First-principles data

compound & space group & functional & result \\
\hline
K(H2SeO3)(HSeO3) & No. 14 & r2SCAN+rVV10 & layer thickness between outermost nuclei 6.68 Å; layer spacing in the crystal 8.04 Å; shortest contact between layers 2.82 Å \\
AlSiPS & No. 156 & r2SCAN+rVV10 & layer thickness between outermost nuclei 4.47 Å; layer strain when freed 0.0 %; layer spacing in the crystal 7.82 Å; shortest contact between layers 3.93 Å \\
ZnInSbF6 & No. 143 & r2SCAN+rVV10 & layer thickness between outermost nuclei 3.59 Å; layer strain when freed -1.1 %; layer spacing in the crystal 5.09 Å; shortest contact between layers 2.91 Å \\
MnZrS4 & No. 10 & r2SCAN+rVV10 & layer thickness between outermost nuclei 2.88 Å; layer strain when freed 0.0 %; layer spacing in the crystal 5.75 Å; shortest contact between layers 3.53 Å \\
RbH2SeI & No. 51 & r2SCAN+rVV10 & layer thickness between outermost nuclei 7.28 Å; layer spacing in the crystal 5.87 Å; shortest contact between layers 2.74 Å \\
Ag(AsF6)2 & No. 2 & r2SCAN+rVV10 & layer thickness between outermost nuclei 7.05 Å; layer spacing in the crystal 8.01 Å; shortest contact between layers 2.84 Å \\
As2Se3 (arsenic triselenide) & No. 166 & r2SCAN+rVV10 & layer thickness between outermost nuclei 6.43 Å; layer strain when freed -0.3 %; layer spacing in the crystal 9.37 Å; shortest contact between layers 3.67 Å \\
VO(PO4) (vanadyl phosphate) & No. 129 & r2SCAN+rVV10 & layer thickness between outermost nuclei 2.15 Å; layer strain when freed -0.5 %; layer spacing in the crystal 4.17 Å; shortest contact between layers 2.60 Å \\
C32H28MnO10 & No. 2 & r2SCAN+rVV10 & layer thickness between outermost nuclei 11.64 Å; layer spacing in the crystal 8.50 Å; shortest contact between layers 1.92 Å \\
BaNiCu & No. 11 & r2SCAN+rVV10 & layer thickness between outermost nuclei 4.83 Å; layer spacing in the crystal 8.94 Å; shortest contact between layers 5.01 Å \\
Ba2NiRh & No. 160 & r2SCAN+rVV10 & layer thickness between outermost nuclei 4.05 Å; layer strain when freed 0.3 %; layer spacing in the crystal 8.39 Å; shortest contact between layers 4.97 Å \\
CaYNi2 & No. 160 & r2SCAN+rVV10 & layer thickness between outermost nuclei 3.48 Å; layer strain when freed 1.4 %; layer spacing in the crystal 7.02 Å; shortest contact between layers 4.06 Å \\
Ba(NH3)2(BH4)2 & No. 30 & r2SCAN+rVV10 & layer thickness between outermost nuclei 6.18 Å; layer spacing in the crystal 6.65 Å; shortest contact between layers 1.98 Å \\
ZnIn2SeS3 & No. 10 & r2SCAN+rVV10 & layer thickness between outermost nuclei 9.56 Å; layer spacing in the crystal 12.55 Å; shortest contact between layers 3.77 Å \\
ordered Zr0.5Ti0.5Se2 & No. 10 & r2SCAN+rVV10 & layer thickness between outermost nuclei 3.13 Å; layer strain when freed 0.0 %; layer spacing in the crystal 6.11 Å; shortest contact between layers 3.65 Å \\
NiHfTe2 & No. 64 & r2SCAN+rVV10 & layer thickness between outermost nuclei 4.67 Å; layer spacing in the crystal 7.38 Å; shortest contact between layers 3.97 Å \\